[r2SCAN+SOC] La2Pt3InGe4 (space group P-4m2), neutral Ge-on-Pt antisite (5-fold site), 30-atom cell, from the pure elements (remark: doubtful: it includes the strain energy of another functional's geometry): formation energy E_f = 2.1 eV
[HSE06] YScAsSe (space group R3m), neutral Y vacancy defect, 52-atom supercell, elemental reference states (remark: doubtful: it includes the strain energy of another functional's geometry): formation energy E_f = 2.5 eV
[LDA] Ag₃PO₄ (space group R3c), neutral Ag vacancy defect, 32-atom supercell, elemental reference states (remark: doubtful: it includes the strain energy of another functional's geometry): formation energy E_f = 0.6 eV
[MACE-MPA-0 (machine-learned potential)] ordered Sn₀.₁₂₅Si₀.₃₇₅Ge₀.₅ (space group Pm), neutral Sn vacancy defect (site 2 of 2), 32-atom supercell, elemental reference states: formation energy E_f = 1.4 eV